YAG (Y3Al5O12) (Ia-3d), interstitial Au; r²SCAN; net atomic charge of Au from Bader analysis, defect charge state +5 1.62 e; net atomic charge of Au from Bader analysis, defect charge state +3 1.11 e; net atomic charge of Au from Bader analysis, defect charge state +1 0.21 e; net atomic charge of Au from Bader analysis, defect charge state -1 -0.83 e